Simulation summary

We ran r2SCAN on the (10-10) intermetallic ScHf3 surface (#194) and found that its surface energy is 1.79 J/m2.

When the (0 0 1) face of magnesium iron gallium oxide MgFeGaO4 (#74) is calculated with r2SCAN (remark: may be polar), the surface energy is 1.49 J/m2.

We ran r2SCAN on the (031) surface of Mn4Al11 (P-1) and found that its surface energy is 1.54 J/m2.

We ran r2SCAN+rVV10 on the (121) surface of Ba3SrCa2W2O12 (P1) and found that its surface energy is 1.35 J/m2.

We ran r2SCAN+rVV10 on the (100) surface of Ca7Tl2AlO2 (Amm2) and found that its surface energy is 0.97 J/m2.

When the (1 1 1) Y2GeP surface (#63) is calculated with r2SCAN, the surface energy is 0.88 J/m2.

When the (1 0 3) intermetallic Zr5In4Al surface (#123) is calculated with r2SCAN, the surface energy is 1.52 J/m2.

We ran r2SCAN on the (1 0 0) SnSb4O12 surface (#60) and found that its surface energy is 0.80 J/m2.

We ran r2SCAN on the (311) surface of SnS2 (Fd-3m) and found that its surface energy is 0.41 J/m2.

When the (1 0 0) face of vanadium iron germanide VFe6Ge (#123) is calculated with r2SCAN, the surface energy is 2.16 J/m2.

We ran r2SCAN on the (0001) CaSb2Te4 surface (#166) and found that its surface energy is 0.04 J/m2.

We ran r2SCAN+rVV10 on the (1 0 0) defect chalcopyrite CdGa2Se4 surface and found that its surface energy is 0.63 J/m2.

We ran r2SCAN+rVV10 on the (101) surface of AgZn2AlTe4 (I-42m) and found that its surface energy is 0.50 J/m2.

We ran r2SCAN on the (31-1) surface of Ba2Zr3S8 (C2/m) and found that its surface energy is 0.37 J/m2.

We ran r2SCAN on the (100) surface of BaPt2SnBi (P21/m) and found that its surface energy is 0.67 J/m2.

When the (0 0 1) face of iron germanide Fe6Ge5 (#12) is calculated with r2SCAN, the surface energy is 1.29 J/m2.

We ran r2SCAN+U on the (100) surface of spinel ZnFe2O4 (Fd-3m) and found that its surface energy is 1.31 J/m2.

When the (111) surface of CoN (F-43m) (no spin) is calculated with PBEsol, the surface energy is 1.32 J/m2.

When the (0 0 1) face of strontium copper scandium telluride SrCuScTe3 (#63) is calculated with r2SCAN, the surface energy is 0.41 J/m2.

We ran r2SCAN on the (1 0 0) Ca2ZrTiGe2O10 surface (#2) (remark: perhaps lowered by a distortion) and found that its surface energy is 0.99 J/m2.

When the (2 0 1) face of indium telluride InTe5 (#8) is calculated with r2SCAN+rVV10 (remark: perhaps lowered by a distortion), the surface energy is 0.32 J/m2.

We ran r2SCAN on the (3 1 0) face of titanium indium boride Ti3InB (#221) and found that its surface energy is 2.30 J/m2.

When the (3 1 0) Ca4Al6O12Te surface (#217) is calculated with r2SCAN (remark: perhaps lowered by a distortion), the surface energy is 1.43 J/m2.

When the (110) surface of Pd4AuB (C2/m) is calculated with r2SCAN, the surface energy is 1.53 J/m2.